α-Al2O3 (space group R-3c), Y_Al–Y_Al pair, charge +1, spin 1/2, about C1 symmetry, nucleus: O with 3 Al at 1.88 to 2.01 Å and 1 Y at 2.51 Å, with the most spin; PBEsol on HSE06 geometries; ¹⁷O hyperfine coupling (Axx + Ayy + Azz)/3 -25.3 MHz; anisotropic ¹⁷O hyperfine coupling constant b (A∥ = a + 2b) -68.9 MHz; ¹⁷O quadrupole coupling constant -6.23 MHz; N↑ − N↓ in the atom's Voronoi cell 0.437 electrons
hexagonal La2O3, N_O defect, total magnetic moment 1 μB for q = +2 and 0 μB for q = +1; r2SCAN + one-dimensional multiphonon theory with HSE06 coupling (remark: one charge is never the lowest (negative U); the host also self-traps holes; from an extrapolated curve; such values missed their lab check badly, and real capture can be far faster); hole capture cross-section σp at 300 K via direct multiphonon emission, defect charge q = +1 before capture 3.1e-17 cm²
gaseous HSCH2CH2SH, name: 1,2-ethanedithiol; G0W0@ωB97X-D3(BJ)//ωB97X-D3(BJ) (remark: not checked against measurements); binding energy of occupied level 10, counted from the highest, with levels of like energy grouped 21.7 eV; binding energy of occupied level 11, counted from the highest, with levels of like energy grouped 23.5 eV; binding energy of occupied level 12, counted from the highest, with levels of like energy grouped 26.0 eV
zinc-blende CdTe, Y_Cd defect, q = +1; DFT (r2SCAN) (remark: such values missed their lab check, which had only other elements); initial-state contribution to the Te 3d XPS binding-energy shift from the pristine crystal, averaged over 3 atoms 2.9 Å from the defect centre 0.23 eV; Te 3d XPS binding energy shift from the pristine host (initial-state approximation, one atom 3.0 Å away from the defect center) 0.23 eV; initial-state contribution to the Cd 3d XPS binding-energy shift from the pristine crystal, averaged over 11 atoms 4.7 Å from the defect centre 0.30 eV
non-crystalline In–Ga–Zn oxide with [In]:[Ga]:[Zn] = 1:3:6, Zn atom (bonded to 3 O; to 4 O without the defect; 2.01 Å from the defect) at an O vacancy holding one H (charge -1; as H on metal; the missing O was bonded to 1 Ga and 3 Zn; nearest metals Zn at 1.5 Å, Ga at 1.7 Å, Zn at 2.0 Å, Zn at 2.3 Å and Ga at 3.4 Å); DFT (r2SCAN) (remark: not checked against measurements; a learned potential made the glass; metals trap two of the electrons, and in HSE06 such forms are almost never as stable as charge +1; without the cell's charged background, about 0.2 eV higher per unit of positive charge; with the core hole its sign may differ); initial-state Zn 1s binding energy relative to the average for zinc in the defect-free film 0.45 eV; Zn 1s binding energy shift in the initial-state approximation, relative to the same atom without the defect 0.20 eV
Hf at the symmetric Σ17 [001] tilt grain boundary with (530) boundary plane in bcc Mo, Mo substitutional site, 1.9 Å off the boundary plane, 1 solute/0.87 nm²; DFT (r2SCAN) (remark: this method missed its lab check); impurity segregation energy with respect to the substitutional position in bulk Mo (negative = attractive) -0.29 eV
gaseous CrCp(CO)2(NO)⁻, doublet, anion of: dicarbonyl(cyclopentadienyl)(nitrosyl)chromium; ωB97X-D3(BJ); ∠(Cp_cent–Cr–N) 122 deg
amorphous GaZnO_x (Ga/Zn = 2/1), Zn atom (bonded to 4 O; to 5 O without the defect; 2.34 Å from the defect) at an O vacancy (charge 0; the missing O was bonded to 2 Ga and 1 Zn; nearest metals Ga at 1.4 Å, Ga at 1.7 Å, Zn at 2.3 Å, Ga at 3.1 Å and Ga at 3.1 Å); DFT (r2SCAN) (remark: such values missed their lab check; a learned potential made the glass); ⁶⁷Zn quadrupolar coupling constant C_Q 20.2 MHz; electric field gradient asymmetry parameter 0.62
non-crystalline In–Ga–Zn oxide with [In]:[Ga]:[Zn] = 1:2:1, O atom (neighbours Ga at 1.85 Å (which has 4 O), Zn at 1.88 Å (4 O), In at 2.09 Å (5 O)), quenched configuration 8, free of defects, after an energy-lowering rearrangement, broadening width 1 eV, measured ZnO peak used as the energy calibration standard; r2SCAN with half a core hole (remark: not checked against measurements; a learned potential made the glass); X-ray absorption cross-section σ at O K-edge peak 1 of 4 1.08 Mb; absolute height of the 2nd of 4 peaks in the oxygen K-edge absorption spectrum 1.01 Mb; maximum cross-section of the 3rd of 4 peaks in the O K-edge absorption spectrum 1.04 Mb; O K-edge absorption cross section at the 4th of 4 peaks 0.45 Mb
the reaction Al(CH3)2Cl* → Al(CH3)2* + Cl* on Al/Ni-terminated NiAl(110) precovered with 8.5 CO per nm², 0.94 nm² cell; harmonic transition-state theory on rev-vdW-DF2 (remark: this method missed its lab check on clean surfaces' barriers; the saddle has no imaginary mode on a rigid slab; any barrier to entering the layer is left out; may be too fast, as any rise to the separated fragments isn't counted); log10(reaction probability per collision from the gas) at 300 °C, site blocking by the layer ignored -4.2
parallel bilayer of CdI2-type ZnBr2 with its upper layer shifted 5/12 of the cell's long diagonal from AbC CaB stacking, sites lettered from the bottom, anions upper-case, AbC AbC at 1/3; r2SCAN+rVV10 (remark: not checked against measurements); stacking energy relative to AbC AbC 6.13 meV per unit cell; interlayer distance between facing atomic planes 3.346 Å
Si-N cleavage reaction in silicon nitride wet etching by aqueous H2PO4⁻ (model cluster Si(NH2)(OH)2-N(SiH3)2), with 3 extra explicit water molecules and 1 M etchant, via an associative route; ωB97M-V/C-PCM//B3LYP-D4 (remark: this method missed its lab check; the change with temperature is unreliable; probably overstates the barrier, as another protonated group would leave first; ωB97M-V's Si-N barriers are far below those from measured etch rates); decadic logarithm of the Eyring–Polanyi rate per bond in s⁻¹ at 80 °C with etchant at 1 mol dm⁻³ 5.9; decadic logarithm of the Eyring–Polanyi rate per bond in s⁻¹ at 160 °C with etchant at 1 mol dm⁻³ 5.2